First-principles data

crystal; case; method; remark; standard Gibbs energy change at 25 °C [kJ/mol]
the aqueous conversion of [Pb(C2H4NO2)(H2O)3]⁺ (roughly square pyramidal, singlet, ligand bound by 1 amine N and 1 carboxyl O) to [Pb(C2H4NO2)(H2O)]⁺ (trigonal pyramidal, singlet, ligand bound by 1 amine N and 1 carboxyl O); "balanced by liquid water; ligand, in any protonation state: glycinate"; PBE0-D3(BJ)/SMD//B3LYP-D4 with no outer waters; not checked against measurements; -10.0
aqueous conversion of [Cu(CO3)(H2O)4] (distorted octahedral, doublet, ligand bound by 2 O) to [Cu(CO3)(H2O)2] (square planar, doublet, ligand bound by 2 O); "balanced by liquid water; ligand, in any protonation state: carbonate"; r2SCAN-D4/SMD//B3LYP-D4 with no outer waters; not checked against measurements; 1.0
the aqueous conversion of [Cu(C4H13N3)(H2O)2]²⁺ (square pyramidal, doublet, ligand bound by 3 amine N) to [Cu(C4H13N3)(H2O)3]²⁺ (octahedral, doublet, ligand bound by 3 amine N); "balanced by liquid water; ligand, in any protonation state: diethylenetriamine"; PBE0-D3(BJ)/SMD//B3LYP-D4 with no outer waters; not checked against measurements; 7.2
aqueous conversion of [MnCl(OH)(H2O)4] (octahedral, sextet) to [MnCl(OH)(H2O)2] (tetrahedral, sextet); reaction balanced with liquid water; PBE0-D3(BJ)/SMD//B3LYP-D4 with no outer waters; "not checked against measurements; a structure keeps a stray imaginary mode"; -21.2